Calculated properties

At the r2SCAN+rVV10 on rescaled rev-vdW-DF2 geometries level, interstitial nitrogen just below the molybdenum (100) surface (the most weakly bound atom of an adsorbed layer of 5.0 N atoms/nm² (4 per cell), with the others left on the surface, most stable site 2.15 to 4.3 Å deep) (remark: the same calculation in rev-vdW-DF2 missed its lab check on pure metals) shows an energy relative to N on the surface of 2.08 eV.
At the rev-vdW-DF2 level, subsurface interstitial N under the Al-terminated Al3Ta(110) surface (the most weakly bound atom of an adsorbed layer of 4.3 N atoms/nm² (3 per cell), with the others left on the surface, most stable site 2.15 to 5 Å deep) (remark: this method missed its lab check on pure metals) shows an energy relative to N on the surface of 1.06 eV.